bare TiN(100) slab, RuO4 adsorbed on a full inhibitor layer of octylphosphonic acid (bound by OctPO3H2 → PC8H18O3* + ½ H2; 5.0 per nm²), 1.78 nm² cell, gas at 10 Pa by transition-state theory on rev-vdW-DF2//r2SCAN+rVV10 (remark: not checked against measurements; its electronic state is in doubt; with estimated vibrations) => log10 of the fractional coverage of physisorbed or chemisorbed intact molecules in equilibrium with the gas at 250 °C, not counting reactions 0.0
amorphous HfO2 with 6.7 OH per nm², reaction O-H* + Hf(NO3)4 → O-Hf(NO3)3* + HNO3 at a full inhibitor layer of (dimethylamino)trimethylsilane (bound by SiMe3(NMe2) + H* → SiC3H9* + C2H7N; 2.5 per nm²), less one molecule per cell,, 1.19 nm² cell by r2SCAN+rVV10 (remark: not checked against measurements; one patch of a glass that a learned potential made) => ΔE, separated reactants → separated products -1.35 eV
pristine Cu(111), dicarbonyl(cyclopentadienyl)cobalt adsorbed on a full inhibitor layer of acetic acid (bound by AcOH → C2H3O2* + ½ H2; 6.7 per nm²), 1.48 nm² cell by transition-state theory on optB88-vdW//r2SCAN+rVV10 (remark: not checked against measurements; with estimated vibrations) => log10 of the first-order rate constant for molecular desorption in s⁻¹ at 150 °C 11.7, log10 of the first-order rate constant for molecular desorption in s⁻¹ at 250 °C 12.8
bare W(110), reaction AlMe2(OiPr) → AlC4H10O* + CH3* (AlMe2(OiPr) = isopropoxodimethylaluminium) at a full inhibitor layer of butanethiol (bound by BuSH → C4H9S* + ½ H2; 6.1 per nm²), less one molecule per cell,, 1.48 nm² cell by r2SCAN+rVV10 (remark: not checked against measurements; the inhibitors move aside, over an unknown barrier; the reference layer relaxed to a lower form) => ΔE<sub>rxn</sub> (separated reactants → adsorbed products) -0.72 eV
methylated amorphous SiO<sub>2</sub> with 2.8 Si-CH<sub>3</sub>/nm² and 1.4 OH/nm² (model of SiOCH), bis(1-dimethylamino-2-propoxo)copper adsorbed on a full inhibitor layer of (dimethylamino)trimethylsilane (bound by SiMe3(NMe2) + H* → SiC3H9* + C2H7N; 0.7 per nm²), 1.45 nm² cell by transition-state theory on ωB97M-V//r2SCAN+rVV10 (remark: not checked against measurements; one patch of a glass that a learned potential made; the slab may have a lower form; with estimated vibrations) => E<sub>a</sub>(molecular desorption, 250 °C) in the Arrhenius rate law 0.89 eV, log10 of the first-order rate constant for molecular desorption in s⁻¹ at 150 °C 8.5, log10 of the first-order rate constant for molecular desorption in s⁻¹ at 250 °C 10.5, log10 of the first-order rate constant for molecular desorption in s⁻¹ at 350 °C 11.9
pristine Ru(0001), reaction HfCl4 → HfCl3* + Cl* at a full inhibitor layer of CF3C2H4SH (bound by CF3C2H4SH → C3H4SF3* + ½ H2; 5.7 per nm²), less one molecule per cell,, 1.57 nm² cell, gas at 10 Pa by transition-state theory on optB88-vdW//r2SCAN+rVV10 (remark: not checked against measurements; from a constrained structure, not a true saddle; the inhibitors move aside, over an unknown barrier; the product can fall back, so it assumes a further step that takes 1 s; the reference layer relaxed to a lower form; the top may be a constrained point on the way into the layer; with estimated vibrations) => log10 of the net turnover frequency in s⁻¹ at 150 °C, neglecting competing reactions -8.6, log10 of the net turnover frequency in s⁻¹ at 250 °C, neglecting competing reactions -9.2, log10 of the net turnover frequency in s⁻¹ at 350 °C, neglecting competing reactions -9.8